Computed values

LaAg9Zn3 [P-1], Cd substituting for Ag (10-fold site), 1 in 18
functional: PBEsol
substitution energy E_sub: -0.02 eV

MoReS3Te [Pm]
functional: vdW-DF2
DOS near EF (about ±0.2 eV): 0.622 states/eV per atom

cubic CaMn7O12
functional: LDA
remark: not the ground state
DOS near EF (about ±0.4 eV): 0.452 states/eV per atom
spin polarisation of the electronic states near the Fermi level: -15.84 %
maximum atom-resolved spin moment: 3.731 μB

CaPdPtGe2 [I-4m2], neutral Ge vacancy, 25-atom cell, from the pure elements
functional: SevenNet-l3i5 (machine-learned potential)
E_f: 0.99 eV

In3Sn [Pm-3m], (111)-oriented surface, 8.1 Å film
functional: HISS
remark: doubtful
electron work function: 4.04 eV

Sc5N4 [R-3m], neutral N vacancy (site 1 of 2), 36-atom cell, N-rich
functional: r2SCAN+D3(BJ)
E_f: 5.07 eV

LaRhGa [P4/nmm], (100) surface, 4.3 Å film
functional: PBEsol
surface energy σ: 1.13 J/m²

CaFeSbO5 [C2/c], neutral Ca vacancy, 32-atom cell
functional: PBEsol
cell spin magnetic moment: 0.000 μB
maximum atom-resolved spin moment: 3.521 μB

Li3PSe4 [I-42m]
functional: r2SCAN
calculated Eg: 2.33 eV

YNi4SnAl2 [C2/m]
functional: PBEsol+DMFT
largest lasting magnetic moment of any d shell in the paramagnetic regime: 0.063 μB
maximum equal-time d-shell moment: 0.960 μB
ratio of the quasiparticle effective mass to the band mass: 1.169

Y3ZrIr8 [Cm]
functional: vdW-DF-C09
DOS near EF (about ±0.4 eV): 0.716 states/eV per atom

Zr2PdGe2 [P4/mbm]
functional: HSE06
calculated Eg: 0.00 eV

tetragonal BaTiO3, Hf replacing Ti, 25% Hf
functional: WC
calculated largest gap near EF: 2.102 eV
calculated energy separation between the highest filled and lowest empty states: 2.102 eV
expt.: undoped BaTiO3 (perovskite, P4mm): band gap = 3.3 eV (approximate)

Ag7Cu3 [Amm2]
functional: PBEsol
DOS near EF (about ±0.2 eV): 0.266 states/eV per atom

Rh3CrAs4 [Pm]
functional: HSE06
magnetization M: 0.25 μ_B/atom

Cd2Ir2Al3Sn [Cm]
functional: r2SCAN
volume: 18.3 Å³ per atom

Zr4NiCu [I422], Ta substituting for Zr, 1 in 16
functional: r2SCAN+SOC
DOS near EF (about ±0.4 eV): 1.085 states/eV per atom

Cd2Zn4S3Se3 [P3m1], P replacing S (site 1 of 3), 1 in 12
functional: r2SCAN
remark: doubtful: the moment doesn't fit the electron count, so bands are partly filled on this k-mesh
cell spin magnetic moment: 0.554 μB
maximum atom-resolved spin moment: 0.046 μB

Sb6S2Se2Te5 [P-1], neutral Se on the Sb site (next to 1 S), 30-atom cell
functional: PBEsol+D3(BJ)
DOS near EF (about ±0.4 eV): 0.176 states/eV per atom

Sr2Mg2ZnCu3Si4 [Cm]
functional: PET-OMat-S (machine-learned potential)
transverse acoustic velocity vT in polycrystalline form: 2.982 km/s
Debye characteristic temperature from elastic data: 370.2 K

Sc3CoCu2 [P4/mmm], (101)-oriented surface, 9.0 Å film
functional: r2SCAN
electron work function: 3.46 eV

BaBi2O6 [P-31m], (10-11)-oriented surface, 3.7 Å film
functional: PBEsol
E_vac − E_CBM: 5.25 eV

K2MnH6 [Fm-3m], (110) surface, 5.7 Å film
functional: r2SCAN+rVV10
magnetization M: 0.33 μ_B/atom

NpOSe [P4/nmm], (100)-oriented surface, 9.5 Å film
functional: PBEsol
surface energy σ: 1.08 J/m²